Simulation summary

Task: estimate the HSE06 (partly with r²SCAN force constants) + T-matrix and Boltzmann transport result for interstitial Li in C (Fd-3m) (charge +1, no free-carrier scattering, 1e20 defects/cm³) (remark: the same calculation in r2SCAN missed its lab check on dopants that give free carriers; from a small supercell, whose images affect the defect strongly).
Answer: reduction in lattice thermal conductivity at room temperature 42 % and 1/κ$_{defective}$ − 1/κ$_{pristine}$ at room temperature 0.28 m K/kW

Task: estimate the HSE06 (partly with r²SCAN force constants) + T-matrix and Boltzmann transport result for a $\mathrm{Sb_{C}}$ center in beta-silicon carbide (N$_{defect}$ = 1e20 cm^-3, charge state +1, free-carrier scattering omitted) (remark: the same calculation in r2SCAN missed its lab check on dopants that give free carriers; the defect's scattering is probably a little low; may not be converged in the phonon mesh).
Answer: reduction in lattice thermal conductivity at room temperature 66 % and 1/κ$_{defective}$ − 1/κ$_{pristine}$ at room temperature 3.6 m K/kW

Task: estimate the HSE06 (partly with r²SCAN force constants) + T-matrix and Boltzmann transport result for a $\mathrm{La_{Ga}}$ center in GaN (gallium nitride) (uncharged defects at 1E20/cm3, mean over crystal directions) (remark: the same calculation in r2SCAN missed its lab check; from a small supercell, whose images affect the defect strongly).
Answer: reduction in lattice thermal conductivity at room temperature 61 % and 1/κ$_{defective}$ − 1/κ$_{pristine}$ at room temperature 6.6 m K/kW

Task: estimate the HSE06 (partly with r²SCAN force constants) + T-matrix and Boltzmann transport result for a $\mathrm{F_{As}}$ center in cubic boron arsenide (F-43m) (q = -1, S = 1/2, F relaxed off-site, no electron-phonon scattering, defect density 1e20 cm⁻³) (remark: the same calculation in r2SCAN missed its lab check on dopants that give free carriers; leaves out scattering by the defect's spin or reorientation).
Answer: reduction in lattice thermal conductivity at room temperature 93 % and 1/κ$_{defective}$ − 1/κ$_{pristine}$ at room temperature 8.5 m K/kW

Task: estimate the HSE06 (partly with r²SCAN force constants) + T-matrix and Boltzmann transport result for Si on N's site in wurtzite AlN (P63mc) (charge -1, no free-carrier scattering, 1e20 defects/cm³, averaged over directions) (remark: the same calculation in r2SCAN missed its lab check on dopants that give free carriers; the defect's scattering is probably a little low; the change in the bonds probably reaches beyond the atoms calculated).
Answer: reduction in lattice thermal conductivity at room temperature 58 % and 1/κ$_{defective}$ − 1/κ$_{pristine}$ at room temperature 4.1 m K/kW

Q: What does PBEsol (partly with r²SCAN force constants) + T-matrix and Boltzmann transport give for a $\mathrm{Mo_{Al}}$ center in sapphire (alumina) (neutral defect with 3 unpaired electrons, concentration 1 × 10²⁰ cm⁻³, directionally averaged) (remark: the same calculation in r2SCAN missed its lab check; leaves out scattering by the defect's spin or reorientation)?
A: The reduction in lattice thermal conductivity at room temperature is 22 % and the 1/κ$_{defective}$ − 1/κ$_{pristine}$ at room temperature is 7.8 m K/kW.

Q: What does r²SCAN + T-matrix and Boltzmann transport give for a $\mathrm{Mn_{Si}}$ center in β-silicon nitride (P6$_{3}$/m) (1 × 10^20 defects per cm^3, each with charge -2 and 5 unpaired electrons, no scattering by free carriers, mean over crystal directions) (remark: this method missed its lab check on dopants that give free carriers; the defect's scattering is probably a little low; leaves out scattering by the defect's spin or reorientation; may not be converged in the phonon mesh; this method makes the pure crystal's conductivity far too high; a defect's relative effect may be much too large)?
A: The reduction in lattice thermal conductivity at room temperature is 64 %.

Task: estimate the PBEsol (partly with r²SCAN force constants) + T-matrix and Boltzmann transport result for a $\mathrm{P_{Mg}}$ center in MgO (magnesium oxide) (N$_{defect}$ = 1e20 cm^-3, charge state +3, free-carrier scattering omitted) (remark: the same calculation in r2SCAN missed its lab check on dopants that give free carriers; the defect's scattering is probably a little low).
Answer: reduction in lattice thermal conductivity at room temperature 23 % and 1/κ$_{defective}$ − 1/κ$_{pristine}$ at room temperature 5.4 m K/kW